Computed values

orthorhombic La2TiO5(001) grown on trigonal CaCd2As2(0001) was studied in r2SCAN+rVV10 with HSE06 band edges, where its barrier height for holes going from La2TiO5 to CaCd2As2 equals -3.17 eV and its barrier height for electrons going from CaCd2As2 to La2TiO5 equals 1.02 eV.
P63/mmc InGaO3(10-12) on Fd-3m Si(111), fit 2 was studied in r2SCAN+rVV10 with HSE06 band edges, where its barrier height for holes going from InGaO3 to Si equals -3.03 eV and its barrier height for electrons going from Si to InGaO3 equals -0.849 eV.
Within r2SCAN+rVV10 with HSE06 band edges, Fm-3m PrN(100) on Fm-3m MgS(100), fit 2 (remark: 4f levels left out) is found to have a barrier height for holes going from PrN to MgS of 1.69 eV and a barrier height for electrons going from MgS to PrN of -1.73 eV.
C2/c YNbO4(010) on Fm-3m SrO(100) was studied in r2SCAN+rVV10 with HSE06 band edges, where its barrier height for holes going from YNbO4 to SrO equals -1.11 eV and its barrier height for electrons going from SrO to YNbO4 equals -0.696 eV.
tetragonal Ba4As2O(001) grown on trigonal BaMg2P2(0001) was studied in r2SCAN+rVV10 with HSE06 band edges, where its barrier height for holes going from Ba4As2O to BaMg2P2 equals 0.338 eV and its barrier height for electrons going from BaMg2P2 to Ba4As2O equals -0.286 eV.
Within r2SCAN+rVV10 with HSE06 band edges, tetragonal AgGaTe2(110) grown on cubic La2Zr2O7(110) is found to have a barrier height for holes going from AgGaTe2 to La2Zr2O7 of 2.61 eV and a barrier height for electrons going from La2Zr2O7 to AgGaTe2 of -1.88 eV.
Within r2SCAN+rVV10 with HSE06 band edges, P-3m1 HfS2(0001) on R-3m TlSbTe2(11-20) is found to have a barrier height for holes going from HfS2 to TlSbTe2 of -1.42 eV and a barrier height for electrons going from TlSbTe2 to HfS2 of 0.311 eV.
Within r2SCAN+rVV10 with HSE06 band edges, HfO2(100) (Pca21) grown on orthorhombic GeS(001) is found to have a barrier height for holes going from HfO2 to GeS of -2.86 eV and a barrier height for electrons going from GeS to HfO2 of 1.49 eV.
Within r2SCAN+rVV10 with HSE06 band edges, F-43m GaP(110) on P-4m2 AlInP2(100) [zincblende (110)] is found to have a barrier height for holes going from GaP to AlInP2 of 0.145 eV and a barrier height for electrons going from AlInP2 to GaP of 0.171 eV.
cubic FeSi(110) grown on monoclinic As2Se3(010) was studied in r2SCAN+rVV10 with HSE06 band edges, where its barrier height for holes going from FeSi to As2Se3 equals 0.206 eV and its barrier height for electrons going from As2Se3 to FeSi equals -0.303 eV.
Within r2SCAN+rVV10 with HSE06 band edges, orthorhombic BaCu4S3(011) grown on tetragonal AlGaAs2(100) [zincblende (110)] is found to have a barrier height for holes going from BaCu4S3 to AlGaAs2 of 0.210 eV and a barrier height for electrons going from AlGaAs2 to BaCu4S3 of -0.674 eV.
orthorhombic CaSc2O4(001) grown on cubic MgSe2(110), fit 2 was studied in r2SCAN+rVV10 with HSE06 band edges, where its barrier height for holes going from CaSc2O4 to MgSe2 equals -1.57 eV and its barrier height for electrons going from MgSe2 to CaSc2O4 equals 0.959 eV.
Within r2SCAN+rVV10 with HSE06 band edges, cubic PbS(100) grown on monoclinic Ga2O3(100) is found to have a barrier height for holes going from PbS to Ga2O3 of 2.91 eV and a barrier height for electrons going from Ga2O3 to PbS of -0.811 eV.
P4/nmm ThOSe(001) on C2/m Gd3BiO3(100) was studied in r2SCAN+rVV10 with HSE06 band edges (remark: 4f levels left out), where its barrier height for holes going from ThOSe to Gd3BiO3 equals -1.86 eV and its barrier height for electrons going from Gd3BiO3 to ThOSe equals -1.17 eV.
Within r2SCAN+rVV10 with HSE06 band edges, cubic SrTiO3(110) grown on monoclinic La2Si2O7(011) is found to have a barrier height for holes going from SrTiO3 to La2Si2O7 of -0.165 eV and a barrier height for electrons going from La2Si2O7 to SrTiO3 of -3.78 eV.
Within r2SCAN+rVV10 with HSE06 band edges, orthorhombic Rb2PtS2(013) grown on tetragonal AlGaAs2(100) [zincblende (110)], fit 4 is found to have a barrier height for holes going from Rb2PtS2 to AlGaAs2 of -0.0554 eV and a barrier height for electrons going from AlGaAs2 to Rb2PtS2 of 0.605 eV.